First-principles data

ZrVAs [I4/mmm] was studied in DFT (PBEsol), where its computed band gap equals 0.00 eV.
CaHgSn [P6_3mc] (temperature: 300, doping: 20) was studied in scattering in proportion to the density of states in r2SCAN with spin-orbit coupling, where its Seebeck coefficient with 10²⁰ electrons per cm³ at 300 K, with scattering in proportion to the density of states equals 18 μV/K and its Seebeck coefficient with 10²⁰ holes per cm³ at 300 K, with scattering in proportion to the density of states equals 31 μV/K.
Within r2SCAN meta-GGA, Na2MgGeO4 [I-4] is found to have a highest vibration at Γ, without the longitudinal shift of 761 cm⁻¹, a frequency of the strongest Raman line of 761 cm⁻¹, a scattering efficiency of the strongest Raman line above 50 cm⁻¹ of 53.5 10⁻⁹ per cm and steradian, a scattering efficiency of all the Raman lines above 50 cm⁻¹, longitudinal ones aside of 110.8 10⁻⁹ per cm and steradian and a share of the strongest Raman line in the area of all above 50 cm⁻¹, longitudinal ones aside of 48 %.
Within r2SCAN meta-GGA, CdAlCl4 [P-1] is found to have an electronic permittivity of 3.04.
Within r2SCAN meta-GGA, La3GaN [Cmcm] is found to have a magnetic moment of 0.17 μB/atom.
K2P3 [Fmmm] was studied in r2SCAN, averaged at 300 K, where its mean hole mass equals 0.811 mₑ.
Rb2Hg3Se4 [Cm] was studied in r2SCAN+rVV10, where its computed least direct gap equals 0.87 eV.
Within r2SCAN meta-GGA, CsRbPb2Br6 [Pm] is found to have a volume of 40.1 Å³/atom.